Simulation summary

Pt2CdZn (P4/mmm) | PBEsol + Boltzmann transport with electron-phonon scattering (remark: the same calculation in r2SCAN missed its lab check on Hall coefficients for a constant mean free path) | ordinary weak-field Hall coefficient at 295 K (negative if electron-like) (field along a): 0.118 ×10⁻¹⁰ m³/C | ordinary weak-field Hall coefficient at 295 K (negative if electron-like) (field along c): 1.70 ×10⁻¹⁰ m³/C | ordinary weak-field Hall coefficient at 295 K (negative if electron-like) (averaged over directions): 0.647 ×10⁻¹⁰ m³/C | phonon-limited Hall mobility at 295 K (from the means over directions): 20 cm²/(V s)
F interstitial in amorphous InGaZnO4, site of a twofold-coordinated fluoride anion at charge -1, F–Ga and F–In distances of 1.88 and 2.39 Å respectively, Fermi energy at the conduction band edge, with respect to ½F2 | HISS (remark: a learned potential made the glass; not checked against measurements; one site in one model; includes a lasting rearrangement of the glass) | formation energy (charge -1): -4.05 eV